First-principles data

* Ca2InRhO6 in P21/c, no. 14: r²SCAN energy separation to the next valence band of the same spin 0.03 eV
* Cs2OsI2Cl4 in I4/mmm: r2SCAN+rVV10 energy separation to the next valence band of the same spin 0.34 eV